Compound & Case & Theory & Remark & Result \\
\hline
AlN(0001) with H$_2$O adsorbed on a quarter of the first-layer Al atoms and OH on all the others & surface O atom (bonded to H and Al; accepting an H bond from O; level with the adsorbate-free surface's top heavy atom) beside intact adsorbed AlCl3, adsorbate coverage of 1.00 per nm² & PBEsol ΔSCF on r²SCAN+rVV10 geometries & its lab check passed, but had no case like this; the slab has an unscreened polarization field; the surface is metastable, as it has a lower form; the slab's own field lowers the top's lines by roughly 0.55 eV against the substrate's; a bond of the surface opens & O 1s BE (vs. E$_{vac}$ of the adsorbate-free surface, one-point calibration to experiment) 536.35 eV \\
Ir(111) slab with a p(2×2) array of O adatoms in threefold fcc positions (¼ monolayer) & surface O atom (bonded to 3 Ir, and to B of the adsorbate; level with the adsorbate-free surface's top heavy atom) beside intact adsorbed BMe3, adsorbate coverage of 0.98 per nm² & r²SCAN ΔSCF on r²SCAN+rVV10 geometries & its lab check passed, but had no case like this & O 1s binding energy (referenced to the Fermi level, calibrated to one measured line) 530.59 eV \\
bare 4H-SiC(11$\bar{2}$0) & O atom (bonded to H and C) of intact adsorbed acetylacetone (enol), adsorbate coverage of 0.93 per nm² & HSE06 ΔSCF on r²SCAN+rVV10 geometries & at best metastable, as a reacted form is lower & O 1s BE (vs. E$_{vac}$ of the adsorbate-free surface, one-point calibration to experiment) 536.91 eV \\
(101)-oriented α-cristobalite SiO$_2$ with 4.9 × 10¹⁴ surface F atoms/cm² & O atom (bonded to C and Al, and to Si of the surface) of intact adsorbed AlMe2(OiPr), adsorbate coverage of 0.61 per nm² & r²SCAN ΔSCF on r²SCAN+rVV10 geometries & its lab check passed, but had no case like this & O 1s BE (vs. E$_{vac}$ of the adsorbate-free surface, one-point calibration to experiment) 539.55 eV; XPS chemical shift of O 1s from the substrate component 0.57 eV; initial-state O 1s chemical shift referenced to the substrate signal 0.76 eV; final-state contribution to the O 1s core-level shift relative to the substrate peak -0.19 eV \\